GGA-PBEsol predicts that MnHgS2 (space group P3m1) has a mean atomic volume of 23.3 Å^3/atom.
GGA-PBEsol gives LiCuGa2SeS3 (space group Cm) a mean atomic volume of 19.5 Å^3/atom.